Computed values

beta-Si3N4 [P63/m], B on Si's site, neutral, 1 unpaired electron, 1e20 defects/cm³ by HSE06 (partly with r2SCAN force constants) + T-matrix and Boltzmann transport (remark: the same calculation in r2SCAN missed its lab check; leaves out scattering by the defect's spin or reorientation; this method makes the pure crystal's conductivity far too high) => mean phonon-defect scattering rate at 2 THz (mass perturbation only) 0.046 ns⁻¹, mean phonon-defect scattering rate at 3 THz (mass perturbation only) 0.30 ns⁻¹, mean phonon-defect scattering rate at 4 THz (mass perturbation only) 0.72 ns⁻¹, mean phonon-defect scattering rate at 6 THz (mass perturbation only) 3.9 ns⁻¹, mean phonon-defect scattering rate at 8 THz (mass perturbation only) 13 ns⁻¹, mean phonon-defect scattering rate at 12 THz (mass perturbation only) 22 ns⁻¹
Si, sulfur substitutional, N$_{defect}$ = 1E+20 cm-3, zero defect charge by r2SCAN + T-matrix and Boltzmann transport (remark: this method missed its lab check; rough, as its electronic state depends on the k-points; sensitive to a small gap between the defect's levels) => mean phonon-defect scattering rate at 1 THz (mass perturbation only) 0.00053 ns⁻¹, mean phonon-defect scattering rate at 1.5 THz (mass perturbation only) 0.0029 ns⁻¹, mean phonon-defect scattering rate at 2 THz (mass perturbation only) 0.010 ns⁻¹, mean phonon-defect scattering rate at 3 THz (mass perturbation only) 0.088 ns⁻¹, mean phonon-defect scattering rate at 4 THz (mass perturbation only) 0.63 ns⁻¹, mean phonon-defect scattering rate at 6 THz (mass perturbation only) 1.0 ns⁻¹
bixbyite In$_{2}$O$_{3}$ [Ia-3], indium-site beryllium, In site with C2 symmetry, +3 charge state, Be off-center, free-carrier scattering neglected, defect concentration 1×10²⁰ cm⁻³ by PBEsol (partly with r2SCAN force constants) + T-matrix and Boltzmann transport (remark: the same calculation in r2SCAN missed its lab check on dopants that give free carriers) => mean phonon-defect scattering rate at 0.5 THz (mass perturbation only) 0.014 ns⁻¹, mean phonon-defect scattering rate at 1 THz (mass perturbation only) 0.21 ns⁻¹, mean phonon-defect scattering rate at 1.5 THz (mass perturbation only) 0.95 ns⁻¹, mean phonon-defect scattering rate at 2 THz (mass perturbation only) 2.7 ns⁻¹, mean phonon-defect scattering rate at 3 THz (mass perturbation only) 11 ns⁻¹, mean phonon-defect scattering rate at 4 THz (mass perturbation only) 34 ns⁻¹
wurtzite ZnO [P63mc], Co on Zn's site, neutral, 3 unpaired electrons, 1e20 defects/cm³ by r2SCAN + T-matrix and Boltzmann transport (remark: this method missed its lab check; leaves out scattering by the defect's spin or reorientation; the change in the bonds probably reaches beyond the atoms calculated) => mean phonon-defect scattering rate at 1.5 THz (mass perturbation only) 0.0095 ns⁻¹, mean phonon-defect scattering rate at 2 THz (mass perturbation only) 0.034 ns⁻¹, mean phonon-defect scattering rate at 3 THz (mass perturbation only) 0.48 ns⁻¹, mean phonon-defect scattering rate at 4 THz (mass perturbation only) 0.83 ns⁻¹
AlSb, aluminum-site titanium, 1 × 10^20 defects per cm^3, each with charge -1 and 2 unpaired electrons, no phonon scattering by free carriers by r2SCAN + T-matrix and Boltzmann transport (remark: this method missed its lab check on dopants that give free carriers; leaves out scattering by the defect's spin or reorientation) => mean phonon-defect scattering rate at 0.5 THz (mass perturbation only) 0.0020 ns⁻¹, mean phonon-defect scattering rate at 1 THz (mass perturbation only) 0.043 ns⁻¹, mean phonon-defect scattering rate at 1.5 THz (mass perturbation only) 0.53 ns⁻¹, mean phonon-defect scattering rate at 2 THz (mass perturbation only) 2.5 ns⁻¹, mean phonon-defect scattering rate at 3 THz (mass perturbation only) 2.0 ns⁻¹
3C-SiC [F-43m], I on C's site, charge +1, no free-carrier scattering, 1e20 defects/cm³ by HSE06 (partly with r2SCAN force constants) + T-matrix and Boltzmann transport (remark: the same calculation in r2SCAN missed its lab check on dopants that give free carriers; from a small supercell, whose images affect the defect strongly) => mean phonon-defect scattering rate at 2 THz (mass perturbation only) 1.5 ns⁻¹, mean phonon-defect scattering rate at 3 THz (mass perturbation only) 13 ns⁻¹, mean phonon-defect scattering rate at 4 THz (mass perturbation only) 110 ns⁻¹, mean phonon-defect scattering rate at 6 THz (mass perturbation only) 270 ns⁻¹, mean phonon-defect scattering rate at 8 THz (mass perturbation only) 80 ns⁻¹, mean phonon-defect scattering rate at 12 THz (mass perturbation only) 73 ns⁻¹
β-Ga$_{2}$O$_{3}$, gallium-site iron, octahedral Ga site, charge state +1, 2 unpaired electrons, no free-carrier scattering, 1×10²⁰ cm⁻³ by r2SCAN + T-matrix and Boltzmann transport (remark: this method missed its lab check on dopants that give free carriers; leaves out scattering by the defect's spin or reorientation; the change in the bonds probably reaches beyond the atoms calculated; the longest shear waves are probably too slow) => mean phonon-defect scattering rate at 1 THz (mass perturbation only) 0.0031 ns⁻¹
ZnInGaO$_{4}$ [R3m], indium-site gold, ordered model, q = +2, n$_{def}$ = 1×10²⁰ cm⁻³, without phonon-carrier scattering by PBEsol (partly with r2SCAN force constants) + T-matrix and Boltzmann transport (remark: the same calculation in r2SCAN missed its lab check on dopants that give free carriers; the change in the bonds probably reaches beyond the atoms calculated; the real, disordered material conducts heat much less well) => mean phonon-defect scattering rate at 2 THz (mass perturbation only) 20 ns⁻¹